r²SCAN+rVV10 predicts that Sr2MgBiSb (Cmc21) has an energy of formation of -1.04 eV per atom. r²SCAN gives Zn8Pd4Sr (I4/mmm, No. 139) a resistivity times mean free path along worst axis of 21.8 ×10⁻¹⁶ Ω m². r²SCAN gives VEuNaO4 (Cmcm, No. 63) a states at the Fermi level of 0.11 per eV per atom. r²SCAN+rVV10 gives Bi2OS2 (C2/m, No. 12) an elastic constant (C11) of 57.1 GPa, an elastic constant (C12) of 7.1 GPa, an elastic constant (C13) of 17.5 GPa, an elastic constant (C22) of 87.6 GPa, an elastic constant (C23) of 32.7 GPa and an elastic constant (C33) of 56.3 GPa. r²SCAN gives AuHf4SiC2 (P-6m2, No. 187) a calculated band gap with spin-orbit coupling of 0.00 eV. r²SCAN predicts that Ga8Rh3La3 (C2/m, No. 12) has a mean Bader basin volume (La) of 21.2 Å³, a mean Bader basin volume (Rh) of 21.4 Å³ and a mean Bader basin volume (Ga) of 17.7 Å³. r²SCAN gives Au2MnAl (P4/mmm) a shear modulus of 40.0 GPa, a Young's modulus of 109 GPa, a Poisson ratio of 0.36, a density of 12.3 g/cm³, a hydrostatic bulk modulus of 133 GPa and a universal anisotropy index of 2.6. r²SCAN gives ZrPdPtAu (I-4m2) a width of hyperbolic range of 0.00 eV and a mean interband ε2 from 800 to 2500 nm of 7.9. r²SCAN gives Zn3Rh2La (P6/mmm, No. 191) an absorption of a small sphere in water (400 to 700 nm) of 18 μm²/μm³ and an absorption of a small sphere in water (700 to 1350 nm) of 4.6 μm²/μm³. r²SCAN gives Co2P (Pm, No. 6) a mean Bader charge (Co) of 0.25 e and a mean Bader charge (P) of -0.51 e. r²SCAN gives Zr2MnAl3 (P63/mmc) an electrons per atom (filled shells, Zr 4d) of 3.1, a band centre from the Fermi level (filled shells, Zr 4d) of -1.55 eV, an electrons per atom (filled shells, Mn 3d) of 5.6, a band centre from the Fermi level (filled shells, Mn 3d) of -2.70 eV, an electrons per atom (filled shells, Al 3p) of 2.4 and a band centre from the Fermi level (filled shells, Al 3p) of -3.10 eV. r²SCAN predicts that Zr3Ti3NiAs2 (P-62m) has a volume of 17.5 Å³ per atom. r²SCAN gives IrRh9Co2 (P4/mmm, No. 123) a net moment of 0.00 μB per atom. r²SCAN gives Ag2ScSb (P4/mmm, No. 123) a field gradient Vzz (Sc) of 0.85 ×10²¹ V/m², a field gradient's asymmetry (Sc) of 0.00, a quadrupole coupling size (Sc) of 4.53 MHz, a highest NQR line (Sc) of 0.971 MHz, a field gradient Vzz (Ag) of -5.02 ×10²¹ V/m² and a field gradient's asymmetry (Ag) of 0.02. r²SCAN+U gives MnCaP2O7 (P21/c, No. 14) a nearest neighbours (P–O) of 1.52 Å, a nearest neighbours (Mn–O) of 2.16 Å and a nearest neighbours (Ca–O) of 2.29 Å. r²SCAN predicts that NbTiSc2N4 (P2/m, No. 10) has a bulk modulus of 262 GPa.